Calculated properties

hafnium zirconate (Pc), complex of a substitutional C impurity at the O site and a substitutional Si impurity at the Hf site, polar orthorhombic phase, Hf and Zr in alternate (001) planes, charge -1, spin 1/2, on the O site with 2 Hf and 2 Zr at a mean 2.19 Å, about C1 symmetry, nucleus: Zr with 6 O at 2.04 to 2.28 Å and 1 C at 2.33 Å, 2.33 Å from the atom with the most spin by PBEsol on HSE06 geometries (remark: this charge is never the stable one; the isotropic part lacks core polarization) → axial hyperfine parameter b of ⁹¹Zr (defined by A∥ = a + 2b) -6.78 MHz
monoclinic zirconium oxide (P21/c), substitutional Mo impurity at the Zr site, charge +1, spin 1/2, about C1 symmetry, nucleus: Zr with 7 O at 2.05 to 2.27 Å, 3.43 Å from the atom with the most spin by r2SCAN on HSE06 geometries (remark: hardly checked against measurements for such a metal; the isotropic part lacks core polarization; in a test radical the isotropic part was over 25% off the all-electron value) → axial hyperfine parameter b of ⁹¹Zr (defined by A∥ = a + 2b) -1.28 MHz
zirconium orthosilicate (I41/amd), complex of an O-site vacancy and interstitial H, charge -2, spin 1/2, about C1 symmetry, nucleus: Zr with 1 H at 1.87 Å and 6 O at 2.23 to 2.66 Å, with the most spin by HSE (remark: hardly checked against measurements for such a metal; the orbital term is left out, and may be large; the isotropic part lacks core polarization) → axial hyperfine parameter b of ⁹¹Zr (defined by A∥ = a + 2b) 12.7 MHz